When imidazole adsorbed on methylated amorphous SiO2 (a model of SiOCH), with 2.8 Si-CH3 and 1.4 OH per nm² (1.45 nm² cell, gas at 10 Pa) is calculated with transition-state theory on rev-vdW-DF2//r²SCAN+rVV10 (remark: not checked against measurements; one patch of a glass that a learned potential made; the slab may have a lower form), the lg θ_eq for molecular adsorption at 250 °C, with no reactions considered is -4.0.